Simulation summary

compound; symmetry; system; method; electron work function [eV]
(001)-oriented CaPtGe surface; P21/c, No. 14; 3.5 Å film; HSE06; 3.6
(100)-oriented DyCu2Si2 surface; I4/mmm, No. 139; 3.9 Å film; PBEsol+SOC; 4.1